Simulation summary

bare Al(111), etch step NF3(g) → F (on 1 Al) + NF2 (on 2 Al) (NF3 breaking its N-F bond), 1.10 nm² cell; r2SCAN+rVV10; ΔE_ZPE for the barrier measured from the adsorbed state -0.05 eV; zero-point energy correction to the transition-state energy, relative to the separated reactants -0.05 eV; ΔZPE_ads (before reaction) 0 eV; zero-point contribution to the reaction energy, referenced to the separated reactants and taken to the product -0.05 eV
clean silicon (001) 2×1 surface under an equibiaxial in-plane strain of −3.0%, reaction Ga (second layer) + Si (top layer) → Ga (top layer) + Si (second layer) (direct exchange between the top two layers; the two bonded atoms swap places directly, with no adatom or vacancy to help), 2.22 nm² cell; r2SCAN+rVV10; zero-point correction to the activation barrier (from an intermediate) -0.04 eV; zero-point energy correction to the reaction energy -0.01 eV
hydrogen-terminated silicon (111) with one Si-H bond per top-layer atom, etch step (*Si)GeH(OH)2 → *Si(OH) + GeH(OH)(g) (GeH(OH) leaving), 1.15 nm² cell; r2SCAN+rVV10; zero-point correction to the activation barrier -0.03 eV; zero-point correction to the reaction energy (to the separated products) -0.07 eV
(100)-(2×1) Si0.5Ge0.5 with one Cl on each dimer atom, etch step (*Si)GeCl3 + *Si-Cl → *Si-*Si + GeCl4(g), where the two that stay were already bonded before the step (GeCl4 leaving, with a neighbour's Cl; once the site has reacted with 2 Cl2), at a site where one Ge atom starts bonded to Cl at 2.17, Cl at 2.17, Cl at 2.17, Si at 2.52 Å, 1.22 nm² cell; r2SCAN+rVV10 (remark: includes the strain of a crowded layer; one random arrangement of the alloy); zero-point-energy contribution to the activation barrier -0.06 eV; zero-point correction to the reaction energy to the separated products -0.05 eV
am-HfO2 with 6.7 F per nm² of surface, etch step *HfF4 + HCl(g) → *HfF4-Cl + H (on 1 O) (HCl splitting its H-Cl bond), at a site where one Hf atom starts bonded to O at 1.96, O at 2.03, O at 2.03, F at 2.16, F at 2.18, F at 2.25, F at 2.43 Å, 1.19 nm² cell; r2SCAN+rVV10 (remark: one patch of a glass that a learned potential made; one site of one small amorphous model; the saddle covers only a later part of the step; the saddle may be that of another motion; the surface is metastable, as it has a lower form); ZPVE correction to the energy barrier measured from the first point of the pathway -0.01 eV; zero-point energy correction to the transition-state energy, relative to the separated reactants 0.15 eV
SiO2(0001) (α-quartz) with a surface hydroxyl density of 9.7 nm⁻² in the form of geminal silanols, etch step (*O)2Si(OH)2 + SF4(g) → (*O)2SiF(OH) + SF3(OH)(g) (SF4 replacing OH), 1.44 nm² cell; r2SCAN+rVV10; ΔE_ZPE for the barrier measured from the adsorbed state 0.02 eV; zero-point energy correction to the transition-state energy, relative to the separated reactants 0.03 eV; ΔZPE_ads (before reaction) 0.01 eV; ZPVE correction to ΔE_rxn (separated products relative to separated reactants) 0.01 eV
clean W(110), reaction F* + BF2* → BF3 (ligand's removal by a reducing agent's fragment; following BF3 → BF2* + F*; the grafted B is bonded to two W of the surface), 1.13 nm² cell; r2SCAN+rVV10; ZPE contribution to the activation energy -0.01 eV; zero-point energy correction to the reaction energy to the separated products 0.05 eV
H-covered 4H-SiC(000-1), reaction H* + H* → H2(g) (recombinative desorption) at two neighbouring top atoms (C-H and C-H), 0.98 nm² cell; r2SCAN+rVV10; ZPE contribution to the activation energy -0.28 eV; zero-point energy correction to the reaction energy to the separated products -0.32 eV